First-principles data

Q: What does r2SCAN+SOC give for holes in WMo3S8 [P-6m2] (remark: The undoped crystal's own electrons and holes change the coefficient by 10 μV/K or more up to 10¹⁸ per cm³ at 900 K, and the second set's often at heavier doping and lower temperature too. Those values hang on the gap, and on giving electrons and holes the same relaxation time. r2SCAN usually makes a gap too narrow)?
A: The thermopower S with 1e+18 carriers/cm³ at 900 K is 410 μV K⁻¹, the thermopower S with 1e+19 carriers/cm³ at 900 K is 397 μV K⁻¹, the thermopower S with 1e+20 carriers/cm³ at 900 K is 211 μV K⁻¹ and the thermopower S with 1e+21 carriers/cm³ at 900 K is 83 μV K⁻¹.

Q: What does r2SCAN+SOC give for electrons in Rb2PtI6 [Fm-3m] (remark: The undoped crystal's own electrons and holes change the coefficient by 10 μV/K or more up to 10¹⁹ per cm³ at 600 K and up to 10¹⁹ at 900 K, and the second set's often at heavier doping and lower temperature too. Those values hang on the gap, and on giving electrons and holes the same relaxation time. r2SCAN usually makes a gap too narrow. HSE06 gives these bands a gap of 0.91 eV)?
A: The thermopower S with 1e+18 carriers/cm³ at 900 K is -173 μV K⁻¹, the thermopower S with 1e+19 carriers/cm³ at 900 K is -221 μV K⁻¹, the thermopower S with 1e+20 carriers/cm³ at 900 K is -208 μV K⁻¹ and the thermopower S with 1e+21 carriers/cm³ at 900 K is -62 μV K⁻¹.

Q: What does HSE06+SOC give for electrons as charge carriers in tetragonal Be₂GeP₄Si [I4̄]?
A: The thermopower S with 1e+18 carriers/cm³ at 900 K is -558 μV K⁻¹, the thermopower S with 1e+19 carriers/cm³ at 900 K is -364 μV K⁻¹, the thermopower S with 1e+20 carriers/cm³ at 900 K is -203 μV K⁻¹ and the thermopower S with 1e+21 carriers/cm³ at 900 K is -106 μV K⁻¹.

Task: estimate the r2SCAN+SOC result for hole-type charge carriers in skutterudite IrSb₃ (remark: The undoped crystal's own electrons and holes change the coefficient by 10 μV/K or more up to 10¹⁸ per cm³ at 600 K and up to 10¹⁸ at 900 K, and the second set's often at heavier doping and lower temperature too. Those values hang on the gap, and on giving electrons and holes the same relaxation time. HSE06 gives these bands a gap of 0.70 eV).
Answer: thermopower S with 1e+18 carriers/cm³ at 900 K 174 μV K⁻¹, thermopower S with 1e+19 carriers/cm³ at 900 K 166 μV K⁻¹ and thermopower S with 1e+20 carriers/cm³ at 900 K 85 μV K⁻¹